When cubic Ra4Re6O19 in I23 is calculated with DFT (r2SCAN), the bulk modulus is 137 GPa.
When monoclinic Ni(ClO3)2 in P21 is calculated with r2SCAN+U, the bulk modulus is 23 GPa.
We ran DFT (r2SCAN) on cubic Sc3GaO in Pm-3m and found that its bulk modulus is 113 GPa.
When hexagonal W4Re3CN2 in P-6m2 is calculated with DFT (r2SCAN), the bulk modulus is 389 GPa.
When monoclinic Cu3SnO4 in C2/m is calculated with r2SCAN+U, the bulk modulus is 106 GPa.
We ran DFT (r2SCAN) on hexagonal Mg2ZnN2 in P63/mmc and found that its bulk modulus is 130 GPa.
When tetragonal RbLaIn4I8 in I-4 is calculated with r2SCAN+rVV10, the bulk modulus is 17 GPa.
We ran DFT (r2SCAN) on orthorhombic Zr2TiB6 in Pbam and found that its bulk modulus is 237 GPa.